Calculated properties

formula	symmetry	functional	remark	electron drift velocity v$_d$ at E = 100 kV/cm [10⁷ cm/s]
PtGeS	Pca2$_1$, #29	ensemble Monte Carlo (on r²SCAN's valleys corrected by HSE06)	with couplings borrowed from higher states	0.69
luzonite-type In$_{0.25}$Ga$_{0.75}$P	-	ensemble Monte Carlo (on r²SCAN's valleys corrected by HSE06)	-	0.87
defect chalcopyrite CdAl2Te4	I-4	ensemble Monte Carlo (on r²SCAN's valleys corrected by HSE06)	-	0.83
BeGeAsP	Cc, #9	ensemble Monte Carlo (on r²SCAN's valleys corrected by HSE06)	-	0.91
LiCu$_2$TaSe$_4$	P$\bar{4}$2m, #111	ensemble Monte Carlo (on r²SCAN's valleys corrected by HSE06)	-	0.50
Cu$_3$TaSe$_2$S$_2$	Cmm2, #35	ensemble Monte Carlo (on r²SCAN's valleys corrected by HSE06)	-	0.34
Cu$_2$BeGeS$_4$	I$\bar{4}$2m, #121	ensemble Monte Carlo (on r²SCAN's valleys corrected by HSE06)	-	0.87
BeGeAs$_2$	I$\bar{4}$2d, #122	ensemble Monte Carlo (on r²SCAN's valleys corrected by HSE06)	-	0.69
Ca2CdP2	Cmc21	ensemble Monte Carlo (on r²SCAN's valleys corrected by HSE06)	-	1.11
pyrite-type zinc diselenide	-	ensemble Monte Carlo (on r²SCAN's valleys corrected by HSE06)	with couplings borrowed from higher states	0.36
Be2Ge2AsP3	C2	ensemble Monte Carlo (on r²SCAN's valleys corrected by HSE06)	-	1.06